Q: What does rev-vdW-DF2 give for a Sn atom occupying a Ge lattice site (Sn_Ge) (site 1 of 5) in VMo3Ge5Si3 [Pm, no. 6] (1/10 substitution) (remark: doubtful: it includes the strain energy of another functional's geometry)?
A: The energy of substitution is 0.9 eV.

Task: estimate the WC result for Ag substituting for Cd in stannite Cu2CdGeSe4 [I-42m] (1 in 5) (remark: doubtful: it includes the strain energy of another functional's geometry).
Answer: energy of substitution 0.9 eV